Hf2Mo2C3 (C2/m), (001) surface, 10.4 Å film
functional: HSE06
remark: doubtful: it includes the strain energy of another functional's geometry
surface energy γ: 2.5 J/m2